First-principles data

Calculations on Ni(BrO3)2 (space group Pa-3) with r2SCAN+U (remark: the magnetic order is undecided) yield a magnetization M of 0.22 μB per atom.
With r2SCAN meta-GGA, we obtain for Lu2HfN3 (space group P-3m1) a V/N of 12.6 Å3/atom.
Calculations on CaMg5Ta2O2N6 (space group P1) with r2SCAN meta-GGA (remark: without LO-TO splitting) yield a highest Γ-point phonon frequency of 830 cm-1.
With r2SCAN meta-GGA, we obtain for a (0001) slab of Ca3Mg2Cu2Sb4 (space group P-3m1) an E_surf of 0.60 J m⁻².
Calculations on Cs2SmReN4 (space group P21/m) with r2SCAN meta-GGA yield a V/N of 22.0 Å3/atom.
With r2SCAN meta-GGA, we obtain for Ba3LaAlGeO8 (space group P21) a V/N of 16.0 Å3/atom.
Calculations on Sc5Se6 (space group C2/m) with r2SCAN, from the optical spectrum yield a ħω_p (Drude) of 3.90 eV.
With r2SCAN meta-GGA, we obtain for LiCu2TaS4 (space group P-42m) an E_form of -0.93 eV atom⁻¹.
Calculations on PdGeO4 (space group P2/m) (temperature: 300) with r2SCAN meta-GGA yield a phonon thermal conductivity along the c axis at 300 K from r2SCAN Boltzmann transport calculations of 29.94 W/(m K) and a ratio of lattice thermal conductivity to coefficient of linear thermal expansion at 300 K (r2SCAN) of 5.41 MW/m.
With r2SCAN meta-GGA, we obtain for Ac3Pd4 (space group R-3) a magnetization M of 0.00 μB per atom.
Calculations on SrCd2As2 (space group P-3m1) with evGW0 from r2SCAN yield a minimum direct band gap (evGW0) of 1.04 eV.
Calculations on TlAlSe2 (space group I4/mcm) with r2SCAN+rVV10 yield a density of 6.24 g/cm³, an energy above the lowest-energy combination of other phases of -70 meV atom⁻¹ and a cohesive energy (E_coh) of 3.75 eV atom⁻¹.
With r2SCAN meta-GGA, we obtain for a (100) slab of Y2AgBiAl2Ti2O12 (space group P1) (remark: may be polar) an E_surf of 1.22 J m⁻².
Calculations on Dy6BiO12 (space group R-3) with r2SCAN meta-GGA yield a V/N of 13.9 Å3/atom.
Calculations on ScTiH4 (space group P4/mmm) with r2SCAN meta-GGA yield a magnetization M of 0.00 μB per atom.
With r2SCAN meta-GGA, we obtain for the (11-20) surface of wurtzite InSb (space group P63mc) an E_surf of 0.39 J m⁻².